compound	symmetry	case	theory	remark	result	expt.
monoclinic As3CdGeIn2Sb	Cm, monoclinic	-	PET-OMat-S+D3(BJ) (machine-learned potential)	-	VRH shear modulus G 24.29 GPa; Young's modulus (Voigt–Reuss–Hill average) 63.16 GPa; maximum phonon frequency at Γ (simulation cell) 249.6 cm-1; mixing enthalpy with respect to I-42m CdIn2GeAs4 and I-42m CdIn2GeSb4 8.642 meV per atom; Hill-averaged Poisson ratio 0.300; longitudinal wave velocity of the polycrystalline aggregate 3.911 km/s	-
IrPd7	Fm-3m	-	optB86b-vdW	doubtful	density of states within about 0.2 eV of the Fermi energy 1.750 states/eV per atom	-
tetragonal Br4Si	I-42m, tetragonal	external pressure of 4 GPa	vdW-DF2	without LO-TO splitting	highest Γ-point phonon frequency 437 cm-1	-
tetragonal Ba2NaSr	P4mm, tetragonal	-	PBEsol	-	bulk elastic modulus 9 GPa	-
GaSb	-	-	r2SCAN	-	bulk elastic modulus 53 GPa	bulk modulus = 56.3 GPa (zincblende)
hexagonal MoTe2	P-6m2, hexagonal	(0001) plane strained biaxially by +3%	HSE06	-	calculated bandgap energy 1.1 eV	unstrained MoTe2 (phase not stated): band gap = 1.0 eV (bulk)
orthorhombic LuO3Y	Pnma, orthorhombic	(001) plane strained biaxially by +1.5%	HSE06	-	calculated bandgap energy 6.0 eV	-
tetragonal CrV3	P4/mmm, tetragonal	at the lattice parameters of Ta3Cr	WC	doubtful	density of states within about 0.2 eV of the Fermi energy 1.835 states/eV per atom; Fermi velocity averaged over the Fermi surface 2.731 10⁵ m/s; largest local spin magnetic moment μ_spin 1.276 μB	-
cubic AgAl6Cu	Fm-3m, cubic	-	r2SCAN	without LO-TO splitting	highest Γ-point phonon frequency 363 cm-1	-
CdHgZn3Te5	Imm2	-	DD-RSH-CAM	-	calculated lowest direct band-gap energy E_dir 1.693 eV	-
monoclinic ordered Al1.5Ga0.5O3	Pc, monoclinic	ε = +2% along [010], all other strain components zero	PBEsol	-	static dielectric constant 14	-
hexagonal CsLiS	P-6m2, hexagonal	-	MACE-MPA-0 (machine-learned potential)	without LO-TO splitting	highest Γ-point phonon frequency 339 cm-1	-
hexagonal CuLa2P2Pt	P-6m2, hexagonal	-	SevenNet-l3i5 (machine-learned potential)	-	formation energy per atom -1.2 eV atom⁻¹	-
monoclinic CdO16W4Zn3	P2, monoclinic	-	PBEsol	-	bulk elastic modulus 147 GPa	-
orthorhombic Al2BiLaO6	Imm2, orthorhombic	-	LAK	doubtful	directional harmonic mean hole mass ⟨1/mh*⟩⁻¹ 1.483 m₀	-
trigonal S2Se4Ti3	P3m1, trigonal	under biaxial strain of +1% in the (0001) plane, other dimensions fixed	r²SCAN+D3(BJ)	-	frequency of the lowest Γ-point optical mode (negative values denote imaginary frequencies) 25.21 cm-1	-
triclinic AuCdCuGeS3Te	P1, triclinic	external pressure of 4 GPa	MACE-MPA-0 (machine-learned potential)	-	atomic volume 22 Å3/atom	-
orthorhombic Cd3Se2Te3Zn2	Imm2, orthorhombic	-	TASK	-	calculated lowest direct band-gap energy E_dir 1.879 eV	-
rhombohedral C2NbW	R3m, rhombohedral	-	r2SCAN	-	crystallographic density Dx 11.44 g/cm³; ⟨dNN⟩ 2.178 angstrom; unit-cell edge length a 3.059 angstrom; c-axis lattice parameter 16.17 angstrom; mean distance between the tungsten site and the 6 closest atoms 2.180 angstrom	-
orthorhombic FeMn2Ni	Pmm2, orthorhombic	-	AM05	-	density of states within about 0.2 eV of the Fermi energy 1.167 states/eV per atom; Fermi velocity averaged over the Fermi surface 2.173 10⁵ m/s	-
La3RuSb	Pm-3m	-	HISS	-	atomic volume 32 Å3/atom	-
HgGa4P4S	R3m	-	PET-MAD-S 1.6 (machine-learned potential)	-	VRH shear modulus G 42.43 GPa; Young's modulus (Voigt–Reuss–Hill average) 106.8 GPa; elastic constant C11 133.8 GPa; elastic constant C12 42.80 GPa; elastic constant C13 37.03 GPa; elastic constant C33 164.3 GPa	-
hexagonal GeLu2Ni2Si	P-6m2, hexagonal	-	PBEsol	-	elastic constant C33 118.2 GPa; elastic constant C44 76.54 GPa; isotropically averaged Drude plasma energy 5.015 eV; in-plane Drude plasma frequency 4.131 eV; c-axis Drude plasma frequency 6.428 eV; direction-averaged ρλ 10.82 10⁻¹⁶ Ω m²	-
orthorhombic Cd2Mn6V3Zn	Cmmm, orthorhombic	-	PBEsol	doubtful	formation energy per atom 0.1 eV atom⁻¹	-
monoclinic AuCl2Cs4H	P2/m, monoclinic	under uniaxial strain of +0.5% in the [010] direction	r2SCAN	-	atomic volume 43 Å3/atom	-
tetragonal IrNb2Rh	P4/mmm, tetragonal	-	SevenNet-0 (machine-learned potential)	-	VRH shear modulus G 45.94 GPa; Young's modulus (Voigt–Reuss–Hill average) 129.5 GPa; elastic constant C11 277.2 GPa; elastic constant C12 194.8 GPa; elastic constant C13 223.0 GPa; elastic constant C33 333.6 GPa	-
orthorhombic Ag7Ba4Cu	Fmm2, orthorhombic	-	PBEsol	-	formation energy per atom -0.2 eV atom⁻¹	-
Rh4Fe	I4/m	-	r2SCAN	not the ground state	atomic volume 14 Å3/atom	-
tetragonal RhSrZn	P4/nmm, tetragonal	-	PET-MAD-S 1.6 (machine-learned potential)	-	frequency of the lowest Γ-point optical mode (negative values denote imaginary frequencies) 83.50 cm-1	-
Pb4GeSn3	Amm2	-1.6% biaxial strain in the (010) plane	r2SCAN	without LO-TO splitting	highest Γ-point phonon frequency 192 cm-1	-
Sr2AsI	R-3m	-	HSE06	doubtful: it includes the strain energy of another functional's geometry	formation energy per atom -1.6 eV atom⁻¹	-
rhombohedral BaCuGaPd	R3m, rhombohedral	(0001) plane strained biaxially by -1.5%	HSE06	-	calculated bandgap energy 0.0 eV	-